Simulation summary

Formula  Case  Method  Remark  Result
the gas-phase reaction Nb(NtBu)(NEt2)3 + H2O → Nb(NtBu)(NEt2)2(OH) + HNEt2  -  ωB97M(2)//PBE0-D3(BJ)  not checked against measurements  heat of reaction at 298 K (ΔH, negative if exothermic) -47.1 kJ/mol
N + Pb system (two neutral atoms in free space)  lowest-lying state found, central collision (b = 0), energy in the centre-of-mass frame  scalar-relativistic CCSD(T)  not checked against measurements; lacks spin-orbit coupling, which matters here  r_min at 1 eV 1.578 Å; r_min at 3 eV 1.508 Å; r_min at 10 eV 1.365 Å; r_min at 30 eV 1.176 Å; r_min at 100 eV 0.928 Å; r_min at 300 eV 0.702 Å
bare Mo(110) surface  trimethylindium adsorbed on a full inhibitor layer of butanethiol (bound by BuSH → C4H9S* + ½ H2; 5.9 per nm²), less one molecule per cell,, in-plane cell area 1.54 nm², pressure of the gas 10 Pa  transition-state theory on rev-vdW-DF2//r2SCAN+rVV10  not checked against measurements; with estimated vibrations  log10 θeq of the intact molecule at 250 °C, neglecting reactions -9.4
hydroxylated monoclinic HfO2(-111), with 2.3 terminal OH and 2.3 bridging OH per nm²  band of the bend of OH bonded to Hf (mixed with the torsion of OH bonded to Hf; 2 modes per cell) at the reacting site before the step Mo(CO)6 → Mo(CO)5* + CO, 1.3 nm² cell  rev-vdW-DF2  not checked against measurements; less sure, as it couples to atoms that were held  out-of-plane IR intensity per cell 56 km/mol